compound, space group, case, method, result
InGaAl2N4, P-42m, +0.5% biaxial strain in the (001) plane, PET-OMAD-S (machine-learned potential), mean atomic volume 11.9 Å3/atom
InGa5PAs5, Cm, -1.5% biaxial strain in the (010) plane, PBE, energy difference ΔE with respect to the unstrained lattice 4.778 meV per atom; mean in-plane normal stress in the tension-positive convention -2.058 GPa
Al2S3, Cc, -, PBEsol, m_e* 0.50 m_e
ordered Cd0.25Hg0.75Se, P-43m, -0.5% biaxial strain in the (001) plane, r²SCAN, energy difference ΔE with respect to the unstrained lattice 0.150 meV per atom; mean in-plane normal stress in the tension-positive convention -0.163 GPa